First-principles data

Task: estimate the DFT (r2SCAN) result for tetragonal Ni2Si2Th [I4/mmm].
Answer: 300 K resistivity of 8-nm-wide square nanowires calculated with the r²SCAN functional 21.1 μΩ·cm

Task: estimate the DFT (PBEsol) result for trigonal AgAl4 [P-3m1].
Answer: volume per atom 16 A^3/atom

Q: What does DFT (PBE) give for Li2AgGe [Fm-3m]?
A: The crystallographic density Dx is 5.26 g/cm3, the energy above the convex hull of competing phases is 83 meV/atom, the E_coh is 2.62 eV/atom and the N(EF) is 0.31 per eV per atom.

Task: estimate the r²SCAN+rVV10 result for TlSe-type InS2Tl.
Answer: maximum eigenvalue of the hole effective-mass tensor 1.85 m_e, splitting between the top two valence bands at the VBM 1.17 eV, smallest vertical gap to the next band up among states near the conduction band edge 1.72 eV, minimum VB1–VB2 splitting over states near the VBM 1.08 eV, larger of the average electron and hole effective masses 0.57 m_e and electron–hole directional contrast 8.8

Q: What does DFT (r2SCAN) give for trigonal B2Nb3O12Rb3 [P31m] (remark: with a line 91% as strong at 321 cm⁻¹)?
A: The phonon frequency ω of the strongest Raman-active mode with 120 < ω < 400 cm⁻¹ is 216 1/cm.

Q: What does r²SCAN+rVV10 give for rhombohedral HfO3Pb [R3c]?
A: The ΔHf is -2.8 eV/atom.

Task: estimate the DFT (r2SCAN) result for tetragonal BaH6IrK [P4/nmm].
Answer: volume per atom 15 A^3/atom

Task: estimate the DFT (r2SCAN) result for cubic Cd13Cs [Fm-3c].
Answer: lowest Drude plasma frequency in any crystal direction 3.07 eV, maximum plasma frequency over all directions 3.07 eV, root mean square Fermi velocity 6.89 10⁵ m/s, ρλ 38.1 10⁻¹⁶ Ω m², best-axis ρλ product 38.1 10⁻¹⁶ Ω m² and (ρλ)_max (worst axis) 38.1 10⁻¹⁶ Ω m²

Q: What does PET-MAD scaled to r²SCAN, in a cluster expansion on structures that the potential relaxed and DFT didn't give for hexagonal CuSiSr [P-6m2] (pair: Cu Si)?
A: The disordering temperature T_dis (DFT-scaled MLIP-CE) is 800 K, the temperature of complete disorder from a cluster expansion fitted to a machine-learned potential and scaled to DFT is 890 K, the degree of antisite disorder at T = 1000 K from an ML-potential cluster expansion rescaled to DFT is 49 % and the DFT-scaled ordering energy (ML potential cluster expansion) is 51 meV/atom.

Q: What does rev-vdW-DF2 give for hexagonal As4IKO6 [P6/mmm]?
A: The crystallographic density Dx is 4.17 g/cm3 and the energy above the convex hull of competing phases is -42 meV/atom.

Q: What does DFT (r2SCAN) give for hexagonal Hg2Na [P6/mmm]?
A: The ρ(300 K) is 23 μΩ·cm.

Q: What does hybrid DFT (HSE06) give for rhombohedral AgBrTe4Zn4 [R3m]?
A: The calculated minimum direct band gap is 1.94 eV.